DFT results

1. NaCl-type InAs: DFT-r2SCAN theoretical E_gap 0.0 eV [lab value: InAs (phase not stated): band gap = 0.36 eV (300 K, thermal band gap)]
2. Ba4ScCrMo2O12 [R-3m]: DFT-r2SCAN modulus of rigidity 97 GPa, Young's modulus 243 GPa
3. MgZr3N4 [I4/mmm], spin-orbit: if heavy: phonons alone in r2SCAN, at 300 K ρph(300 K) from r2SCAN with any SOC correction 20.87 μΩ-cm, r2SCAN electron mean free path at room temperature, including any spin-orbit correction 6.4 nm
4. AgScHfO4 [Pnma]: DFT-r2SCAN bulk elastic modulus 146 GPa